DFT results

According to DFT-r2SCAN, CaCoIrAs2 (space group I-4m2) has a worst-axis ρ0λ of 30.1 ×10⁻¹⁶ Ω m².
At the DFT-HSE06 level, YNi2Sb (space group P63/mmc) shows a magnitude of the largest Ni magnetic moment within atomic spheres of 0.33 μB.
According to r2SCAN+rVV10, C7H12Cl6N6O6 (space group C2) has a H–O nearest-neighbor distance of 0.97 Å, a H–N nearest-neighbor distance of 1.02 Å, a C–O nearest-neighbor distance of 1.24 Å, a C–N nearest-neighbor distance of 1.31 Å, a dNN(C–C) of 1.57 Å and a C–Cl nearest-neighbor distance of 1.77 Å.
According to r2SCAN+rVV10, Tl2LaTbSe4 (space group P2/m) has a Tb–Se nearest-neighbor distance of 2.89 Å, a La–Se nearest-neighbor distance of 2.99 Å and a Tl–Se nearest-neighbor distance of 3.27 Å.
At the DFT-r2SCAN level, ordered VW0.75Mo0.25 (space group Pmmm) shows a reflectivity (450 nm) of 56 %, a reflectivity (550 nm) of 57 %, a reflectivity (633 nm) of 57 % and a reflectivity (650 nm) of 57 %.
At the r2SCAN+U level, CrNbO4 (space group P2/c) shows a Nb–O nearest-neighbor distance of 1.91 Å and a Cr–O nearest-neighbor distance of 1.99 Å.
At the DFT-r2SCAN level, Mg3Pd12Al (space group P4/mmm) shows a density of states at the Fermi energy of 0.88 per eV per atom.
At the DFT-r2SCAN level, LaTiSi (space group P4/nmm) shows an average La Bader charge of 1.11 e, an average Ti Bader charge of 0.98 e and an average Si Bader charge of -2.10 e.